Computed values

- ordered ZnSe0.75S0.25 (P-43m), gap: G0W0, wavelength: 589, thickness: 500: r2SCAN with independent particles and G0W0's gap, at long wavelengths long-wavelength refractive index (IPA) 2.37, long-wavelength birefringence in the independent-particle approximation 0.000